Simulation summary

Task: estimate the HSE result for a Si dangling bond (backed by three Si, a model of the Pb1 centre) with added O near the interface of Si4O5N2 on Si(001) (d_int = 1.1 Å (in Si, from interface #2)) (remark: one site in one model; the site was built around H, so may be tight; a lower structure may be missing; the passivant also bonds to other atoms; a nearby site is lower; a lower state of another sort isn't counted; includes a wider rearrangement of the stack; not checked against measurements).
Answer: energy released on binding a free O atom, with the defect in charge state +1 both before and after 4.69 eV, energy released on binding a free O atom, with the defect in charge state 0 both before and after 4.64 eV and E_bind (isolated O atom reference, EF = E_VBM(Si), > 0 if bound) 4.69 eV

Task: estimate the r²SCAN result for a Si dangling bond (backed by one Ge, one O and one Si) with added O near the interface of HfO2/SiO2 on Si0.75Ge0.25(001) strained to Si (0.6 Å into the Si0.75Ge0.25 from interface 1, its upper (001) face against SiO2) (remark: one site in one model; the site was built around H, so may be tight; a lower structure may be missing; not checked against measurements).
Answer: energy released on binding a free O atom, with the defect in charge state 0 both before and after 5.82 eV

Task: estimate the HISS result for a Si dangling bond (backed by three C) with added O near the interface of SiO2 on the polar faces of 4H-SiC (0.8 Å into the 4H-SiC from interface 1, the Si face, (0001), of 4H-SiC against SiO2) (remark: one site in one model; the site was built around H, so may be tight; a lower structure may be missing; the passivant also bonds to other atoms; not checked against measurements).
Answer: energy released on binding a free O atom, with the defect in charge state -1 both before and after 7.11 eV, oxygen binding energy referenced to the isolated atom (Fermi energy at the center of the 4H-SiC bandgap, positive if favorable) 5.25 eV and O binding energy Eb (free-atom reference, positive if bound, EF at the 4H-SiC CBM) 7.11 eV

Task: estimate the HSE result for an ordinary bond between two Si atoms with extra O close to where SiO2 meets the (001) face of silicon (interface model 3) (d_int = 1.6 Å (in Si, from interface #1)) (remark: one site in one model; not checked against measurements).
Answer: energy released on binding a free O atom, with the defect in charge state +1 both before and after 6.72 eV, energy released on binding a free O atom, with the defect in charge state 0 both before and after 6.96 eV, E_bind (isolated O atom reference, EF = E_VBM(Si), > 0 if bound) 6.96 eV, BE relative to gas-phase atomic O (EF = (EC + EV)/2 of Si, positive = favorable binding) 6.96 eV and energy gained on binding a free oxygen atom when the Fermi level lies at the conduction band minimum of silicon 6.96 eV

Task: estimate the HISS result for the O-decorated N vacancy close to the interface of Si3N4 on Si(001) (d_int = 0.1 Å (in Si, from interface #1)) (remark: one site in one model; not checked against measurements).
Answer: energy released on binding a free O atom, with the defect in charge state +1 both before and after 8.53 eV, energy released on binding a free O atom, with the defect in charge state 0 both before and after 8.35 eV, energy released on binding a free O atom, with the defect in charge state -1 both before and after 7.93 eV, E_bind (isolated O atom reference, EF = E_VBM(Si), > 0 if bound) 8.53 eV, BE relative to gas-phase atomic O (EF = (EC + EV)/2 of Si, positive = favorable binding) 8.36 eV and energy gained on binding a free oxygen atom when the Fermi level lies at the conduction band minimum of silicon 8.11 eV

Q: What does HSE give for an N vacancy with added O near the interface of SiO2 on the polar faces of GaN (depth 1.3 Å in the GaN, Ga-polar (0001) face against SiO2, interface 1) (remark: one site in one model; the defect moves or rebonds away from this site; not checked against measurements)?
A: The energy released on binding a free O atom, with the defect in charge state +1 both before and after is 6.96 eV.